Computed values

When Ru2Pt3 (R-3m) (+0.8% biaxial strain in the (0001) plane) is calculated with HSE06 hybrid DFT, the calculated band gap is 0.00 eV.
We ran HSE06 hybrid DFT on trigonal Zn₅BeS₆ (P3m1, trigonal) and found that its calculated smallest direct gap is 3.631 eV and its hole mass (harmonic mean over directions) is 0.512 m_e.
When monoclinic Ba₂N₂Br (C2/c, monoclinic) is calculated with PET-OMat-S (machine-learned potential), the formation energy is -1.18 eV per atom.
When rhombohedral Ta₃Sb₂ (R-3m, rhombohedral) (constrained to the Sc₃Sb₂ lattice) is calculated with DFT (PBEsol), the density of states within about 0.2 eV of the Fermi level is 0.758 states/eV per atom.
We ran GFN1-xTB (tight binding) on 3R-niobium disulphide (ε_biax = -0.5% in the (0001) plane) (remark: doubtful: it relaxed to a cell whose proportions differ from the given one's by over 8%) and found that its volume is 15.8 Å³ per atom.
We ran HSE06 hybrid DFT on orthorhombic Ba₃SiO (Imma, orthorhombic) and found that its calculated smallest direct gap is 0.382 eV.
We ran r2SCAN0 on rutile stannic oxide ((100) biaxial strain, ε∥ = -3.6%, ε⊥ = 0) and found that its calculated smallest direct gap is 5.460 eV, its energy relative to the unstrained cell is 55.34 meV/atom and its mean in-plane stress, positive in tension is -21.46 GPa. Experiment gives unstrained SnO2 (rutile, P42/mnm) a band gap of 3.7 eV.
We ran r2SCAN meta-GGA on cubic Pd₇Y (Fm-3m, cubic) and found that its phonon-limited resistivity at 300 K is 11.5 μΩ cm.
When trigonal SnPtTe₃S (P3m1, trigonal) (ε_[11-20] = -0.5%, uniaxial) is calculated with rVV10, the density of states within about 0.2 eV of the Fermi level is 0.518 states/eV per atom, the energy relative to the unstrained cell is 0.094 meV/atom and the uniaxial stress, positive in tension is -0.264 GPa.
When tetragonal ordered Cs₁.₅Rb₀.₅Te (P-4m2, tetragonal) ((001) biaxial strain, ε∥ = +1.5%, ε⊥ = 0) is calculated with vdW-DF3-opt1, the lowest optical phonon at the zone centre (negative if imaginary) is 37.24 cm⁻¹.
When tetragonal CrTi₄ (I4/m, tetragonal) (ε_biax = +3% in the (001) plane) is calculated with HSE06 hybrid DFT (remark: without LO-TO splitting), the highest zone-center phonon is 290 cm⁻¹.
When Cs2KNaOI2 (Immm) (+2.4% biaxial strain in the (001) plane) is calculated with vdW-DF-cx, the calculated smallest direct gap is 1.526 eV.
When orthorhombic AuPd₄La (Cmmm, orthorhombic) (constrained to the LaPd₄Cu lattice) is calculated with HSE12s+SOC, the density of states within about 0.2 eV of the Fermi level is 0.206 states/eV per atom.
When hexagonal niobium monosulfide (NbS) (P-6m2, hexagonal) is calculated with r2SCAN meta-GGA, the lattice constant a is 3.300 Å, the lattice constant c is 3.314 Å, the density is 6.640 g/cm³, the mean distance to the nearest neighbour is 2.525 Å and the mean distance from S to its 6 nearest neighbours is 2.525 Å. In experiments on NbS (P-6m2), a = 3.32, c = 3.23 Å (WC type, S-poor, in equilibrium with Nb, X-ray powder diffraction).
We ran vdW-DF2 on Sr2SeI2 (P-3m1) and found that its electron effective mass is 0.61 electron masses.
When rhombohedral ordered Mg₀.₈Hg₀.₂S (R3m, rhombohedral) is calculated with r2SCAN meta-GGA, the electron effective mass is 0.26 electron masses.